We ran a collision-limit estimate on ωB97M-V//PBE0-D3(BJ) on the gas-phase reaction Cu(allyl)2 → Cu(allyl) + allyl (remark: not checked against measurements) and found that its log10(k∞,max/s⁻¹) at 200 °C is 3.6, its log10(k∞,max/s⁻¹) at 300 °C is 6.3 and its log10(k∞,max/s⁻¹) at 400 °C is 8.1.

We ran r2SCAN+rVV10 on a loss peak (mostly the O-H stretch of OH bonded to Hf) in the infrared difference spectrum (after less before, reacting groups only, field normal to the surface, 20 cm-1 line width) of the step O-H* + HfCl4 → O-HfCl3* + HCl on hydroxylated m-HfO2(-111) surface (OH coverage: 2.3 nm⁻² terminal, 2.3 nm⁻² bridging) (in-plane cell area of 1.3 nm²) (remark: such values missed their lab check in r2SCAN+rVV10; the product may have lower forms) and found that its wave number (harmonic) is 3811 cm^-1.

When a C atom (in C6H14O3V; bonded to 3 H and C; one of 4 alike) of the adsorbed product of the step O-H* + VO(OiPr)3 → O-VO(OiPr)2* + iPrOH on OH-terminated α-cristobalite SiO2(101) bearing 4.9 single Si–OH groups per square nanometer (adsorbate coverage of 0.61 per nm²) is calculated with r2SCAN on r2SCAN+rVV10 geometries (remark: the product may have lower forms), the Bader atomic charge q(C) in the electronic ground state is 0.03 e, the Bader charge of C with the core hole (hole charge included) is -1.10 e, the Bader electron gain ΔN of the adsorbate in response to core ionization (overestimates the transferred charge) is 0.09 and the initial-state C 1s CLS range over like atoms (max − min) is 0.18 eV.

When the reaction CH3NCH* → CH3N* + CH* on Si-terminated Mo3Si(110) is calculated with r2SCAN+rVV10//rev-vdW-DF2 (remark: not checked against measurements), the energy of reaction with all species adsorbed separately is -0.17 eV.

We ran transition-state theory on optB88-vdW//r2SCAN+rVV10 (no better than guessing on published processes) on the initial uptake of tricarbonyl(trimethylenemethane)ruthenium after the inhibitor butanal (100 Pa; a layer with a one-molecule gap in each cell wherever it stays) on amorphous Si3N4 with 4.3 NH2/nm² and 4.3 NH/nm² vs amorphous SiO2 with 4.1 OH/nm² (precursor supplied at 10 Pa) (remark: r2SCAN+rVV10 missed its lab check on sticking probabilities; first steps on ideal surfaces, not a film's selectivity; one patch of a glass that a learned potential made; the limits are for a further step that takes 1 s or no time; the reference surface relaxed to a lower form; the slab has a lower form; this approach missed its lab check on selectivity) and found that its lower limit of log10 of the uptake rate on Si3N4 over that on SiO2 at 150 °C is -7.1, its lower limit of log10 of the uptake rate on Si3N4 over that on SiO2 at 250 °C is -7.1, its lower limit of log10 of the uptake rate on Si3N4 over that on SiO2 at 350 °C is -5.7, its log10(r_Si3N4/r_SiO2) upper bound (150 °C) is -2.3, its log10(r_Si3N4/r_SiO2) upper bound (250 °C) is 0.5 and its log10(r_Si3N4/r_SiO2) upper bound (350 °C) is 2.6.

We ran DFT (PBEsol) on wz-GaN:Sr,Zr with 4.17% Sr and 4.17% Zr as percentages of all cation sites (0 GPa, Ga44Sr2Zr2N48 quasirandom supercell, single configuration, one polar domain) (remark: the same calculation in r2SCAN+rVV10 missed its lab check) and found that its d33 is 4.3 pm/V, its d31 is -2.0 pm/V, its d15 is -3.8 pm/V and its substrate-clamped piezoelectric response d33,f along c is 3.00 pm/V.

We ran harmonic transition-state theory on r2SCAN+rVV10//rev-vdW-DF2 on the reaction CFO* → CO* + F* on W(110) (remark: the same calculation in rev-vdW-DF2 missed its lab check on barriers) and found that its log10 kf(200 °C) in s⁻¹ is 10.2, its log10 kf(300 °C) in s⁻¹ is 10.7, its log10 kf(400 °C) in s⁻¹ is 11.0 and its log10 of the reverse reaction rate per site in s⁻¹ at unit coverages and 300 °C is -1.9.

When a shorted capacitor of tetragonal (P4mm) KNbO3 (001) between Ag(001) electrodes (17 cation planes thick, ending in KO, fcc Ag strained to fit the film, abrupt single-domain model, planes counted from the interface that the polarization points away from) is calculated with r2SCAN+rVV10 (remark: not checked against measurements), the out-of-plane polar displacement of cations relative to anions in cation layer 7 is 0.04 Å, the out-of-plane polar displacement of cations relative to anions in cation layer 8 is 0.09 Å, the out-of-plane polar displacement of cations relative to anions in cation layer 9 is 0.04 Å, the out-of-plane polar displacement of cations relative to anions in cation layer 10 is 0.09 Å, the out-of-plane polar displacement of cations relative to anions in cation layer 11 is 0.04 Å and the out-of-plane polar displacement of cations relative to anions in cation layer 12 is 0.09 Å.

When C_Se in free-standing monolayer penta-PdSe2 is calculated with rev-vdW-DF2, the equilibrium charge state at midgap is 0.00 e.

When the reaction BCl3 → BCl2* + Cl* on a-Al2O3 slab with 7.2 surface OH per nm² (A = 1.11 nm² per cell) is calculated with ωB97M-V//r2SCAN+rVV10 (remark: not checked against measurements; one patch of a glass that a learned potential made; other bonds change too; the slab has a lower form), the final-state energy with products adsorbed, relative to reactants at infinite separation is -1.61 eV.

When Ruddlesden-Popper-type Sr2TiO4 with 1 La and 1 Sc substituting for Sr and Ti, respectively, per 4 formula units (lowest arrangement found, stress-free, space group P1, the ideal Ruddlesden-Popper cell's axes a ≤ b, single domain at 0 K and fixed strain) is calculated with r2SCAN+rVV10 with PBEsol's Born charges and ε∞ (remark: this method missed its lab check; the cell is polar, so this may be a frozen ferroelectric's response), the average total (electronic + ionic) dielectric constant is 51.5, the εs along a is 65.1, the b-axis static k value is 68.4 and the zero-frequency relative permittivity for E ∥ c is 20.9.

We ran DD-RSH-CAM on a B atom occupying a Ti lattice site in cubic strontium titanate (Pm-3m) and found that its d_min(B–O), q = +3 is 1.41 Å, its B off-site displacement, q = +3 is 0.95 Å, its d_min(B–O), q = -1 is 1.38 Å and its B off-site displacement, q = -1 is 1.05 Å.

When NH3/porous graphene (one molecule, free-standing sheet, one C6 ring removed, 6 rim atoms with one H each) is calculated with rev-vdW-DF2 on r2SCAN+rVV10 geometries (remark: r2SCAN+rVV10 missed its lab check on the few such cases measured), the E(physisorbed system) − E(clean surface) − E(free adsorbate) is -0.360 eV.

When V_O near the a-HfO2/1L-WS2 interface (d = 4.2 Å from interface 1 into a-HfO2, local coordination 3 × Hf) is calculated with r2SCAN+rVV10 (remark: one site in one model; one charge is only metastable; the same calculation in HSE06 missed its lab check), the +1/0 transition energy above the valence-band top of single-layer WS2 is 2.02 eV.

When SrTiO3 in the perovskite structure with 1 La and 1 Al substituting for Sr and Ti, respectively, per 4 f.u. (lowest-energy configuration found, zero stress, space group P1, pseudocubic axes with a ≤ b ≤ c) is calculated with DFT (PBEsol) (remark: not checked against measurements; functionals disagree on whether it's polar; the cell is polar, so this may be a frozen ferroelectric's response; omits the quantum motion that keeps real SrTiO3 non-polar; includes local shifts around the defects), the ionic polarisation using formal charges is 3.4 μC/cm2.

We ran rev-vdW-DF2 on an adlayer of acac on Al-terminated RuAl(100) (1.07 nm² cell, acac: acetylacetonate) (remark: at best metastable in rev-vdW-DF2) and found that its work function at a coverage of 4.7 per nm² is 3.67 eV and its mean Bader charge per adsorbate at 4.7 per nm² is -1.05 e.